Computed values

Si2N2O [Cmc21], Al–vacancy defect pair (Al_Si–Vac_O), charge +1, C1 symmetry
functional: HSE06 at r²SCAN's lattice
mean distance from Al to 3 N neighbours (for the defect's Al): 1.753 Å